DFT results

LDA gives ordered PbTe0.5S0.5 (space group P4/mmm, #123) (remark: doubtful: the cell and its end members may not have kept one structure) a PbTe–PbS mixing energy (Fm-3m endmembers as reference) of 87.64 meV atom⁻¹.